When the reaction HCHO* → HCO* + H* on Ir(111) precovered with 3.9 CH per nm² (1.03 nm² cell) is calculated with harmonic transition-state theory on rev-vdW-DF2 (remark: this method missed its lab check on clean surfaces' barriers; any barrier to entering the layer is left out; the saddle is mainly another motion than the bond's breaking), the log10 of the reaction probability per collision from the gas (300 °C, if the layer doesn't block it) is 0.0.
We ran transition-state theory on optB88-vdW//r2SCAN+rVV10 on the reaction [CHO2]* + HfCl4 → Cl* + [CHO2]HfCl3* at a full inhibitor layer of HCOOH (bound by HCOOH + OH* → CHO2* + H2O; 6.7 per nm²), less one molecule per cell, on amorphous HfO₂ with 6.7 OH/nm² (cell footprint 1.19 nm², gas pressure set to 10 Pa) (remark: not checked against measurements; from a constrained structure, not a true saddle; in the adsorbed product the ligand only bridges to the surface; one patch of a glass that a learned potential made; other bonds change too; the product can fall back, so it assumes a further step that takes 1 s; with estimated vibrations) and found that its log10 of the net rate per site in s⁻¹, ignoring competing reactions (150 °C) is -0.7, its log10 of the net rate per site in s⁻¹, ignoring competing reactions (250 °C) is -2.4 and its log10 of the net rate per site in s⁻¹, ignoring competing reactions (350 °C) is -4.1.